Computed values

Compound	Case	Method	Remark	Result
a free-standing (011) film of 6 cation layers cut from polar orthorhombic (Pca21) HfO2	polar axis c, with 1 × (F⁻ added on the positive face and O replaced by F on the negative face) per 37 Å² cell	r2SCAN on r2SCAN+rVV10 geometries	not checked against measurements	surface energy (mean of both faces, relative to the crystal and free HF and H2O at 0 K) 1.02 J/m2; E − E_ref (ref.: bulk monoclinic P21/c with isolated HF and H₂O at 0 K) 456.3 meV per cation; parent-crystal ΔE vs. bulk monoclinic (P21/c) 61.7 meV per cation; energy change relative to the clean slab per surface charge pair added, with HF uptake and H₂O release (negative if favourable) -4.359 eV; vacuum level difference between the polar faces (positive minus negative) 1.97 eV
unsupported (010) nanosheet comprising 8 cationic layers of orthorhombic Pca21-ZrO₂	polar axis: c, in-plane lattice: relaxed, reference area: as cut, adsorbates: none	HSE06 on r2SCAN+rVV10 geometries	not checked against measurements	surface energy (mean of both faces) 1.73 J/m2; energy measured from that of the bulk P21/c monoclinic structure 424.6 meV per cation; parent-crystal ΔE vs. bulk monoclinic (P21/c) 62.7 meV per cation; absolute difference in E_vac between the top and bottom surfaces 0.00 eV
unsupported (010) nanosheet comprising 6 cationic layers of orthorhombic Pca21-Hf₀.₅Zr₀.₅O₂	polar c axis, alternating Hf/Zr planes, 2 × (O → 2 F) per 27 Å² surface cell on each side	one-shot HSE06 on r2SCAN+rVV10 orbitals and geometries	not checked against measurements; it may have no barrier to the lower form; only metastable	surface energy (mean of both faces, relative to the crystal and free HF and H2O at 0 K) -1.06 J/m2; E − E_ref (ref.: bulk monoclinic P21/c with isolated HF and H₂O at 0 K) -227.7 meV per cation; ΔE per O → 2 F exchange vs. the bare slab (HF in, H₂O out, negative if favorable) -2.401 eV; shift in bulk-based ionization potential from the bare-slab value (averaged over both surfaces) 0.04 eV